{"formula": "K2AgCuTe2", "sg": "P-6m2, No. 187", "xc": "DFT-HSE06", "calculated min. direct gap [eV]": 1.296, "hole effective mass (harmonic mean over directions) [m₀]": 0.227}
{"formula": "CoNiCu", "sg": "P3m1", "xc": "r2SCAN-L", "calculated band gap [eV]": 0.00}
{"formula": "SrCd2Sb2", "sg": "P-3m1, No. 164", "xc": "DFT-PBEsol", "calculated band gap [eV]": 0.00}
{"formula": "Al4AsSb3", "sg": "I-42m", "xc": "DFT-PBEsol", "incompressibility [GPa]": 58}